First-principles data

Compound  Symmetry  Case  Method  Remark  Substitution energy [eV]
ordered Ga₀.₅Al₀.₅P₀.₅Sb₀.₅  #6  substitutional Zn on the Al site (site 1 of 3), sublattice concentration 1/12  r2SCAN-L  doubtful: it includes the strain energy of another functional's geometry  0.7